rev-vdW-DF2 predicts that the reaction Al(Me-amd)Cl2* → Al(Me-amd)Cl* + Cl* on Al-terminated θ-CuAl2(001) (Me-amd: N,N'-dimethylacetamidinate) has a Al-Cl distance in the transition state (breaking bond) of 3.76 Å, a magnitude of the transition state's imaginary frequency (rigid slab) of 39 cm-1 and a zero-point correction to the forward barrier of -0.02 eV. rev-vdW-DF2 predicts that chlorine abstraction from adsorbed Al(CH3CH(CH2)CH3)3Cl by the aluminum-terminated (110) face of gamma-TiAl to leave Al(CH3CH(CH2)CH3)3 and Cl on the surface has a Al-Cl distance in the transition state (breaking bond) of 4.32 Å, a magnitude of the transition state's imaginary frequency (rigid slab) of 47 cm-1, a net Bader charge on the adsorbate in the transition state of -1.02 e and a zero-point correction to the forward barrier of -0.03 eV. rev-vdW-DF2 predicts that the decomposition of chemisorbed or physisorbed AlHCl to surface-bound AlH and Cl on Al/Co-terminated CoAl(110) has a Al-Cl distance in the transition state (breaking bond) of 2.57 Å, a magnitude of the transition state's imaginary frequency (rigid slab) of 71 cm-1, a net Bader charge on the adsorbate in the transition state of 0.29 e and a zero-point correction to the forward barrier of -0.01 eV. rev-vdW-DF2 predicts that Al(CH3CH(CH2)CH3)Cl* → Al(CH3CH(CH2)CH3)* + Cl* on the Al/Rh-terminated RhAl(110) surface has a Al-Cl distance in the transition state (breaking bond) of 2.69 Å, a magnitude of the transition state's imaginary frequency (rigid slab) of 61 cm-1, a net Bader charge on the adsorbate in the transition state of 0.36 e and a zero-point correction to the forward barrier of 0.00 eV. rev-vdW-DF2 gives the reaction AlH(CH3)Cl* → AlH(CH3)* + Cl* on Al/Sc-terminated Al3Sc(111) a Al-Cl distance in the transition state (breaking bond) of 2.42 Å, a magnitude of the transition state's imaginary frequency (rigid slab) of 14 cm-1, a net Bader charge on the adsorbate in the transition state of -0.68 e and a zero-point correction to the forward barrier of 0.00 eV. rev-vdW-DF2 gives the dissociation of Al(acac)Cl* into Al(acac)* and Cl* on Al/Ir-terminated IrAl(110) (acac: acetylacetonate) a Al-Cl distance in the transition state (breaking bond) of 3.18 Å, a magnitude of the transition state's imaginary frequency (rigid slab) of 20 cm-1, a net Bader charge on the adsorbate in the transition state of 0.63 e and a zero-point correction to the forward barrier of 0.00 eV.